[r2SCAN meta-GGA] LaAg₂Al₅ (Immm): nearest neighbours (Ag–Al) = 2.54 Å, nearest neighbours (La–Ag) = 3.29 Å
[r2SCAN meta-GGA] Ba₃Ir₄Ga₄ (I4̄3m): permittivity at 633 nm (ε1) = -0.47, permittivity at 633 nm (ε2) = 17